am-Al2O3 with a surface OH concentration of 7.2 per nm², C atom (bonded to 3 H and C) of intact adsorbed RuCpEt(CO)2, 0.90 nm⁻² coverage | r2SCAN ΔSCF on r2SCAN+rVV10 geometries (remark: its lab check passed, but had no case like this; one small patch, and a learned potential made the glass; the surface is metastable, as it has a lower form) | E_B(C 1s) (adsorbate-free surface E_vac = 0, calibrated to one experimental line) 289.85 eV
(101)-oriented α-cristobalite SiO2 with a single-silanol surface concentration of 4.9 × 10¹⁴ cm⁻², C atom (in C2H6GaO3; bonded to 3 H and Ga) of the adsorbed product of the step O-GaMe2* + O3 → O-GaMe(CH2-OOOH)* (earlier: GaMe3 binds at O-H and loses Me as CH4), 0.61 nm⁻² coverage | HSE06 ΔSCF on r2SCAN+rVV10 geometries (remark: its lab check passed, but had no case like this; the product may have lower forms) | E_B(C 1s) (adsorbate-free surface E_vac = 0, calibrated to one experimental line) 289.47 eV
hydroxylated monoclinic HfO2(-111), with 2.3 terminal OH and 2.3 bridging OH per nm², C atom (bonded to 3 H and O) of intact adsorbed Hf(MeCp)2Me(OMe), coverage 0.76 per nm² | HSE06 ΔSCF on r2SCAN+rVV10 geometries (remark: its lab check passed, but had no case like this) | E_B(C 1s) (adsorbate-free surface E_vac = 0, calibrated to one experimental line) 291.18 eV
Ir(111), with a quarter layer of O in fcc hollows (2×2), C atom (in C2H5Ga; bonded to 2 H, C and Ga) of reacted GaEt3 (split into C2H5Ga (on Ir and O), C2H5 (on O) and C2H5 (on Ir)), coverage 0.98 per nm² | r2SCAN ΔSCF on r2SCAN+rVV10 geometries (remark: its lab check passed, but had no case like this; other products may be lower) | C 1s XPS peak position on a Fermi-referenced binding-energy scale calibrated with one measured line 283.47 eV
Ru(0001), with a full layer of H in fcc hollows, C atom (bonded to 2 C, and to 2 Ru of the surface) of intact adsorbed 3-hexyne, coverage 0.99 per nm² | RPBE ΔSCF on r2SCAN+rVV10 geometries (remark: its lab check passed, but had no case like this; at best metastable, as a reacted form is lower; a bond of the surface opens) | C 1s XPS peak position on a Fermi-referenced binding-energy scale calibrated with one measured line 283.78 eV
pristine Mo(110), C atom (bonded to H, O and C, and to 2 Mo of the surface) of intact adsorbed butanal, 0.89 nm⁻² coverage | PBEsol ΔSCF on r2SCAN+rVV10 geometries (remark: its lab check passed, but had no case like this) | C 1s XPS peak position on a Fermi-referenced binding-energy scale calibrated with one measured line 285.64 eV